Calculated properties

compound & case & theory & remark & result \\
\hline
AlI₃ on the Al/Cu-terminated η2-CuAl(001) surface, with a the longest and b the shortest cell axis & - & r2SCAN+rVV10//rev-vdW-DF2 & the same calculation in rev-vdW-DF2 missed its lab check on binding energies & harmonic-oscillator adsorption free energy at 10 Pa, 200 °C -1.26 eV; harmonic-oscillator adsorption free energy at 10 Pa, 300 °C -0.99 eV; harmonic-oscillator adsorption free energy at 10 Pa, 400 °C -0.73 eV \\
free-standing Hf₀.₅Zr₀.₅O₂ slab (parent phase: tetragonal P42/nmc, orientation: (110), cation layers: 6) & Miller indices referred to a 3.6 × 3.6 × 5.2 Å cell, alternating Hf and Zr planes, 2 O replaced by NH per 26 Å² cell on each surface & LDA on r2SCAN+rVV10 geometries & not checked against measurements; the bare film is only metastable; it may have no barrier to the lower form; only metastable & energy of reaction of the bare film with NH₃ to release H₂O, per O replaced by NH (exothermic if negative) 0.744 eV \\
otherwise clean GaAs(110) surface & reaction H* + H* → H2(g) (recombinative desorption) at two bonded surface atoms (Al-H and As-H), 1.35 nm² surface cell & r2SCAN+rVV10 & - & E_ZPE(TS) − E_ZPE(initial state) -0.07 eV; zero-point energy correction to the reaction energy to the separated products -0.11 eV \\
bare Cu(111) surface & N atom (bonded to 2 C and Si, and to Cu of the surface; one of 2 alike) of intact adsorbed SiMe(NMe2)3, 1.14 nm⁻² coverage & PBEsol ΔSCF on r2SCAN+rVV10 geometries & not checked against measurements; the hole is probably overscreened in this small cell & core-level N 1s binding-energy shift (relative to N bonded to 2 C and Si in gaseous SiMe(NMe2)3, after adding the adsorbate-free surface's work function) 0.57 eV \\
amorphous Ga-Zn oxide (Ga:Zn = 1:2) & Zn atom (bonded to 4 O; 2.40 Å from the defect) at interstitial H (charge -1; as a hydroxyl; nearest metals Zn at 2.4 Å, Zn at 2.5 Å, Ga at 2.6 Å, Zn at 2.7 Å and Ga at 3.2 Å) & r²SCAN & such values missed their lab check; a learned potential made the glass; the structure isn't a minimum in HSE06; metals trap two of the electrons, and in HSE06 such forms are almost never as stable as charge +1; includes a lasting rearrangement of the glass & C_Q(⁶⁷Zn) 22.9 MHz; asymmetry parameter η of the electric field gradient tensor 0.36 \\
GaAlAs₂ in the P-4m2 structure with 1.56% substitution of As by Si (3.4×10²⁰ cm⁻³) & periodically doped ordered alloy, neutral impurities, r2SCAN cell parameters from before doping, excluding SOC & TASK on r2SCAN geometries & the same calculation in HSE06 missed its lab check & calculated shift in bandgap energy from the undoped to the doped crystal (host-like band edges) -0.063 eV \\
Cu diffusion along the Σ3 (111)[1-10] symmetric tilt grain boundary in fcc Rh & - & r²SCAN & this method missed its lab check & migration energy of the Cu–vacancy pair on Rh sites along [11̄0] 1.51 eV; migration energy of the Cu–vacancy pair on Rh sites along [112̄] 1.51 eV \\
the gas-phase reaction Ir(iPr-amd)(chd) + H2 → IrH(chd) + HiPr-amd & chd: 1,3-cyclohexadiene, iPr-amd: N,N'-diisopropylacetamidinato & transition-state theory on ωB97M(2)//PBE0-D3(BJ) & not checked against measurements; the saddle lies below the separated products; oxidative addition wasn't searched & log10 of the rate per molecule in s⁻¹ at a co-reactant partial pressure of 100 Pa and 400 °C -2.1 \\